Computed values

Cl interstitial defect in a low-density amorphous InGaZnO4 network (4.75 g cm⁻³), at a site where it rests at charge -1 as a chloride ion, with Cl bonded to Zn at 2.36 Å, Zn at 2.37 Å, Fermi level at the conduction band minimum, against ½Cl2; DD-PBE0 (remark: a learned potential made the glass; not checked against measurements; one site in one model); formation energy at charge -1: -2.20 eV